{"compound": "ZrPt2Se3Te3", "space_group": "P3m1", "method": "r2SCAN+D3(BJ)", "cell volume per atom [Å³ per atom]": 24.4}
{"compound": "Nb2MnRu", "space_group": "Fm-3m", "method": "HSE12", "Poisson's ratio (Voigt–Reuss–Hill average)": 0.296, "vL (polycrystal) [km s⁻¹]": 6.567, "vt (polycrystal) [km s⁻¹]": 3.535, "θD from elastic constants [K]": 477.5}
{"compound": "PtSe2I6", "space_group": "P-1", "method": "r2SCANh", "computed direct band gap [eV]": 0.807}
{"compound": "chalcopyrite CdGeP2", "space_group": "I-42d", "method": "PBEsol", "ΔEf [eV/atom]": -0.10, "measured": "formation enthalpy -97.2 kJ/mol, or -0.252 eV/atom"}
{"compound": "CdZn3Se3Te", "space_group": "Pmm2", "system": "+2.4% [010] uniaxial strain, lateral dimensions fixed", "method": "HISS+SOC", "computed energy band gap [eV]": 1.87}
{"compound": "La2PtZn", "space_group": "Amm2", "method": "rMS-RPBEl", "ΔEf [eV/atom]": -0.71}
{"compound": "Ti2InB6", "space_group": "R-3m", "method": "PET-OMat-S (machine-learned potential)", "ΔEf [eV/atom]": -0.33}
{"compound": "Be2STe", "space_group": "I-42d", "method": "GAM", "εs": 8.8}
{"compound": "CsKBr2", "space_group": "R-3m", "system": "at 1 GPa", "method": "HSE06", "cell volume per atom [Å³ per atom]": 40.2}
{"compound": "SrRuCuSi2", "space_group": "I-4m2", "method": "PET-OMat-S (machine-learned potential)", "Hill shear modulus [GPa]": 49.82, "polycrystalline Young's modulus (Hill) [GPa]": 123.1, "elastic stiffness coefficient c11 [GPa]": 155.6, "elastic stiffness coefficient c12 [GPa]": 48.85, "elastic stiffness coefficient c13 [GPa]": 53.83, "elastic stiffness coefficient c33 [GPa]": 93.57}
{"compound": "AuInSe2", "space_group": "R-3m", "method": "HSE06", "computed energy band gap [eV]": 0.79}
{"compound": "RbTlSn2Cl6", "space_group": "R3", "method": "PBEsol", "cell volume per atom [Å³ per atom]": 32.1}